When the (11-21) surface of Hf6ON2 (space group P-31m) is calculated with r2SCAN meta-GGA, the E_vac − EF is 3.85 eV.

When the (130) surface of Ge1 S4 Y5 (space group I4/m) is calculated with DFT (PBEsol), the E_vac − EF is 2.83 eV.

When the (210) surface of Ge1 Mo1 Ru1 (space group F-43m) is calculated with r2SCAN+rVV10, the E_vac − EF is 4.46 eV.

When the (010) surface of Ag2 Hg1 (space group Immm) is calculated with r2SCAN meta-GGA, the E_vac − EF is 4.33 eV.

When the (211) surface of Au3 Hg1 (space group Pm-3m) is calculated with DFT (PBEsol), the E_vac − EF is 4.92 eV.

We ran r2SCAN meta-GGA on the (11-22) surface of Zr5Al4 (space group P63/mcm) and found that its E_vac − EF is 4.02 eV.

When the (015) surface of Cs2 I1 In2 Sb2 (space group Immm) is calculated with r2SCAN+rVV10, the E_vac − EF is 3.44 eV.

We ran r2SCAN meta-GGA on the (10-10) surface of Co5 Ir1 (space group P-62m) and found that its E_vac − EF is 4.46 eV.